Computed values

* 4H-carborundum, S incorporated on the Si sublattice (S(Si)), on the quasi-cubic site of Si, net spin 0 μB at charge 0 and 1 μB at charge -1, in a metastable form at charge 0: DD-r²SCAN (remark: from an extrapolated curve; such barriers missed their lab check, and real ones can be far lower) classical electron-capture energy barrier from the crossing of the configuration-coordinate curves, initial charge 0 0.00 eV
* CCC adsorbed on Si-terminated Mo5Si3(110): rev-vdW-DF2 (remark: this method missed its lab check) formation energy with CH4(g) and H2(g) as reference states 5.01 eV
* Cd-substituted InAs (F-43m, 1.56% Cd occupancy on the In site, 2.8×10²⁰ cm⁻³), periodic array of neutral dopants, at the undoped r2SCAN+rVV10 lattice, no spin-orbit coupling: LAK on r²SCAN geometries (remark: not checked against measurements) doping-induced valence band edge shift (aligned at the host cores) 0.049 eV, retained spectral weight at the valence band maximum (VBM) 96 %, Cd contribution to the valence band maximum 1.6 %, CBM energy of the doped crystal relative to the pristine CBM, after alignment at the host cores 0.033 eV, conduction-band-edge spectral weight after doping 99 %, projection of the CBM state onto Cd 0.5 %
* GaN with 8.33% cation-site Y doping in the layered-hexagonal (h-BN-type) phase, layers held planar, clamped to the wurtzite phase's (0001) plane at +2% biaxial strain, one quasi-random Ga44Y4N48 cell: DFT (PBEsol) (remark: not checked against measurements) relative energy with respect to the wurtzite film 393.2 meV per formula unit
* pristine AlN(10-10), Cl atom (bonded to Mo) of intact adsorbed MoO2Cl2, coverage 1.08 per nm²: PBEsol ΔSCF on r²SCAN+rVV10 geometries (remark: not checked against measurements; partly dissociated, with a bond stretched by over 18%; at best metastable, as a reacted form is lower; less sure, as electrons probably drifted into a level that the hole pulls down) E_B(Cl 2p3/2) − E_B(Cl 2p3/2, Cl bonded to Mo in MoO2Cl2 gas) -2.45 eV
* rock-salt scandium monoantimonide, r2SCAN structure: LAK (remark: without dispersion, so weakly bound layers or chains may lie too far apart) mean Fermi velocity v_F 7.18 ×10⁵ m/s
* iridium in Fm-3m, Br trapped at a vacancy, Br next to 12 Ir: RPBE on rescaled r²SCAN geometries (remark: not checked against measurements; the small cell strains the interstitial, raising its energy) E_b of interstitial Br to the vacancy (no ZPE, E_b > 0 for attraction) 7.43 eV, energy released when the vacancy captures an interstitial Br atom (positive if exothermic, with r²SCAN zero-point correction) 7.48 eV
* stepwise complex formation equilibrium [GaCl3(H2O)] + Cl⁻ ⇌ [GaCl4]⁻ + H2O in aqueous medium: LC-ωPBE-D3(BJ)/SMD//B3LYP-D4 with no outer waters (remark: the same calculation in ωB97M-V/SMD missed its lab check; the method's mean absolute error on like measurements is 8.8 log units) log₁₀ K_bind (25 °C) 13.2
* densified a-SiO2, one CO molecule, at one cell's lowest site, centred 2.78 Å from the nearest atom of the undisturbed glass, closest contact C to O 2.68 Å: rev-vdW-DF2 on r²SCAN+rVV10 geometries (remark: not checked against measurements; the glass is a bond-switching model) solution energy (relative to the free gas, negative if bound) 0.07 eV
* alpha-trisilicon tetranitride, C in an interstitial position (C(i)): hybrid DFT (HSE06) shortest C–N bond length, q = +2 1.27 Å, shortest C–N bond length, q = +1 1.23 Å, shortest C–N bond length, q = 0 1.27 Å, shortest C–N bond length, q = -1 1.35 Å, shortest C–N bond length, q = -2 1.55 Å
* pristine (001) facet of monoclinic-phase HfO2, ordered monolayer of the amine C10H6F17N (R-NH2 → RNH2*, R = 1H,1H,2H,2H-perfluorodecyl): BEEF-vdW on rev-vdW-DF2 geometries (remark: not checked against measurements; a small difference, which magnifies errors; at one density or more, includes a rearrangement of the surface) differential reaction energy per molecule from 1.90 to 2.53 molecules/nm² (negative = favorable) -2.7 eV, differential reaction energy per molecule from 2.53 to 3.79 molecules/nm² (negative = favorable) -1.7 eV
* Mn at the coherent Σ3 (112)[1-10] twin STGB of Mo (bcc), substituting for Mo, 2.74 solute atoms per nm²: r²SCAN + Landauer transport (remark: this method missed its lab check on pure metals' clean boundaries; the functionals differ widely on the added resistance; what a magnetic solute adds depends strongly on the functional; the functionals differ on the solute's moment; may not be converged) increase in resistance-area product over the clean boundary 0.109 fΩ m², Sharvin-corrected specific resistance 0.769 fΩ m², ⟨R⟩, average electron reflection probability 48.0 %, Landauer–Büttiker conductance per unit area 0.6240 ×10¹⁵ S/m²
* cubic indium monophosphide in F-43m, S incorporated on the P sublattice (S(P)), charge +1, no free-carrier scattering, 1e20 defects/cm³: PBEsol (partly with r²SCAN force constants) + T-matrix and Boltzmann transport (remark: the same calculation in r2SCAN missed its lab check on dopants that give free carriers; the defect's scattering is probably a little low) lattice contribution to the thermal conductivity at 200 K 59.7 W m⁻¹ K⁻¹, lattice contribution to the thermal conductivity at 400 K 27.2 W m⁻¹ K⁻¹, lattice contribution to the thermal conductivity at 600 K 16.1 W m⁻¹ K⁻¹
* amorphous Ga-Zn-O with Ga:Zn = 1:2, Zn atom (bonded to 4 O at 1.92 to 2.06 Å), defect-free, quenched sample 2: LAK on r²SCAN geometries (remark: such values missed their lab check; a learned potential made the glass; the sign means little, as η is near 1) QCC C_Q for Zn-67 22.5 MHz
* binding of F⁻ to [Ba(H2O)9]²⁺ in water to give [BaF(H2O)7]⁺ and 2 H2O: ωB97M-V/C-PCM//B3LYP-D4 with no outer waters (remark: the same calculation in ωB97M-V/SMD missed its lab check) log₁₀ K_bind (25 °C) 10.9
* low-density a-InGaZnO4 model with ρ = 4.75 g·cm⁻³, O atom (bonded to 2 In and 1 Zn; 4.00 Å from the defect) at interstitial H (charge -1; as a hydroxyl; nearest metals Zn at 2.5 Å, In at 2.7 Å, In at 2.7 Å, Ga at 2.9 Å and Ga at 3.6 Å): HSE06 on r²SCAN geometries (remark: such values missed their lab check; a learned potential made the glass; it may ionize in a larger cell; metals trap two of the electrons, and in HSE06 such forms are almost never as stable as charge +1) C_Q(¹⁷O) 4.37 MHz
* LiPdIn2 in Fm-3m: TASK (remark: not checked against measurements) specific Sharvin conductance, (001) plane 0.631 ×10¹⁵ S/m², specific Sharvin conductance, (110) plane 0.642 ×10¹⁵ S/m², specific Sharvin conductance, (111) plane 0.667 ×10¹⁵ S/m², orientation-averaged ballistic conductance per unit area 0.648 ×10¹⁵ S/m²
* amorphous In-Zn-O with In:Zn = 1:1, O atom (bonded to 2 In and 2 Zn at 1.96 to 2.26 Å), defect-free, quenched sample 1: HSE06 on r²SCAN geometries (remark: such values missed their lab check; a learned potential made the glass; the sign means little, as η is near 1) C_Q(¹⁷O) -1.06 MHz
* corundum (aluminum(III) oxide), F incorporated on the O sublattice (F(O)), charge +1, no free-carrier scattering, 1e20 defects/cm³: r²SCAN + T-matrix and Boltzmann transport (remark: this method missed its lab check on dopants that give free carriers; the defect's scattering is probably a little low) mode-averaged phonon-defect scattering rate at ν = 2 THz 0.15 ns⁻¹, mode-averaged phonon-defect scattering rate at ν = 3 THz 0.82 ns⁻¹, mode-averaged phonon-defect scattering rate at ν = 4 THz 2.9 ns⁻¹, mode-averaged phonon-defect scattering rate at ν = 6 THz 21 ns⁻¹, mode-averaged phonon-defect scattering rate at ν = 8 THz 48 ns⁻¹, mode-averaged phonon-defect scattering rate at ν = 12 THz 78 ns⁻¹
* gaseous MoH, name: molybdenum monohydride: ωB97M-V//ωB97X-D3(BJ) spin degeneracy of the electronic ground state 6
* adatom on Cu(111), reaction Cu* + HCl(g) + PEt3(g) → CuCl(PEt3)(g) + 0.5 H2(g) at the added Cu atom (originally bonded to 3 Cu), 1.37 nm² cell: r²SCAN+rVV10 (remark: not checked against measurements) overall reaction energy, normalized per atom removed -1.27 eV
* SiCl3 adsorbed on Si-terminated tetragonal MoSi2(112) precovered with 12.1 O per nm², 1.24 nm² cell: rev-vdW-DF2 (remark: this method missed its lab check on clean surfaces; the surface itself rearranges; the layer rearranges into a lower form than its reference; an adsorbed state may be short-lived; may include a further rebuilding of the surface) ΔE_ads relative to the clean surface (positive = weaker adsorption) 0.58 eV
* Mo(NH2)Cl5(ad) → Mo(NH2)Cl4(ad) + Cl(ad) on β-Mo2N(001) (Mo/N-terminated): RPBE//rev-vdW-DF2 (remark: this method puts whole depositions too far uphill) surface reaction energy ΔE, each adsorbate in its own cell -2.66 eV
* columbium in Im-3m: DFT (r2SCAN) (remark: not checked against measurements) square of the Drude plasma energy, (ħω_p)² 85.9 eV²